Simulation summary

* LaGe2 (P-3m1): DFT (PBEsol) density of states within about 0.2 eV of the Fermi level 0.617 states/eV per atom, mean Fermi velocity 5.671 10⁵ m/s
* Ba4InNbO8 (C2/m, No. 12): HSE06@PBE theoretical band gap 4.30 eV
* SrFeSiO2 (P4/mmm, No. 123): DFT (PBE) volume 15.1 Å³ per atom
* CdZn3SO3 (Pm, No. 6), +1.5% biaxial strain in the (001) plane: DFT (PBEsol) theoretical band gap 0.23 eV
* Li2TaNbO6 (R-3, No. 148), +1% uniaxial strain along [11-20], other dimensions held: MACE-MPA-0 (machine-learned potential) energy relative to the unstrained cell 0.905 meV/atom, uniaxial stress, positive in tension 2.616 GPa
* HfSn3S8 (Cmmm, No. 65), at 1.5 GPa: SCAN density of states within about 0.4 eV of the Fermi level 0.344 states/eV per atom
* periclase (magnesium oxide), -1.5% biaxial strain in the (111) plane: rigid-ion Morse (force field) energy relative to the unstrained cell 4.788 meV/atom, mean in-plane stress, positive in tension -5.501 GPa
* tetragonal perovskite barium titanate: DFT (PBEsol) lowest optical phonon at the zone centre (negative if imaginary) -118.0 cm⁻¹, mean electronic relative permittivity 6.206, long-wavelength refractive index (mean over directions) 2.491 [lab value: electronic permittivity 5.76 (approximate, square of visible refractive index 2.4), refractive index 2.4 (average)]
* CsW2S6 (Fd-3m, No. 227): DFT (PBEsol) energy of formation -0.45 eV per atom
* InAlN2 (R3m, No. 160), +1.6% uniaxial strain along [0001]: DFT (PBE) mean electron mass 0.09 electron masses
* BAlAsSb (R3m, No. 160), at 4 GPa: DFT (PBEsol) lattice constant a 3.232 Å, lattice constant c 24.05 Å, density 5.371 g/cm³, mean distance to the nearest neighbour 2.205 Å, mean distance from the As site to its 3 nearest neighbours 1.986 Å
* Sn2HfGeSi2N8 (Cm, No. 8): DFT (PBEsol) volume 11.0 Å³ per atom